DFT results

| formula | symmetry | functional | remark | result |
|---|---|---|---|---|
| Re5Ni | P-62m, no. 189 | DFT-r2SCAN | - | atomic volume 14.0 Å³ per atom |
| NiIr2 | P4/mmm, no. 123 | DFT-r2SCAN | - | net magnetic moment μ 0.00 μB/atom |
| K2ZrSiO5 | Cmcm, no. 63 | G0W0 with the Bethe-Salpeter equation (from r²SCAN) | estimated for the indirect exciton, with the direct one at 5.22 eV | calculated optical bandgap at the G0W0/BSE level 5.11 eV |
| Sn2SbSe2I3 | C2/m, no. 12 | r²SCAN+rVV10 | - | mass per unit volume 5.53 g/cm^3; energy above the convex hull of competing phases 12 meV/atom; cohesion energy 2.88 eV atom⁻¹ |